Simulation summary

[PBE] LaAlRu in Imma: DOS near E_F (about ±0.4 eV) = 0.737 states/eV per atom
[PBE] hexagonal close-packed Mg: DOS near E_F (about ±0.4 eV) = 0.398 states/eV per atom
[PBE] Hf6NiSb2 in P31m, No. 157, substitutional Cd on the Sb site (CdSb), 1 out of 6: DOS near E_F (about ±0.4 eV) = 0.735 states/eV per atom
[PBE] Zr2AlN in P63/mmc, neutral Zr vacancy, 32-atom cell: DOS near E_F (about ±0.4 eV) = 0.393 states/eV per atom
[PBE] CuGaTe2 in R-3m, No. 166, substitutional Pb on the Cu site (PbCu), 1 out of 7: DOS near E_F (about ±0.4 eV) = 0.520 states/eV per atom
[r2SCAN] Mg2Cu2SnSb in Pmn21: DOS near E_F (about ±0.4 eV) = 0.249 states/eV per atom
[vdW-DF-C09] AgCu2Al2 in R3m: DOS near E_F (about ±0.4 eV) = 0.315 states/eV per atom
[r2SCAN] Sr2TiReO6 in Fm-3m, No. 225, substitutional Ca on the Sr site (CaSr), 1 out of 8: DOS near E_F (about ±0.4 eV) = 0.213 states/eV per atom, spin polarization near E_F = 24.64 %, net spin magnetic moment per cell = 9.309 Bohr magnetons, highest spin magnetic moment among all atomic sites = 1.799 Bohr magnetons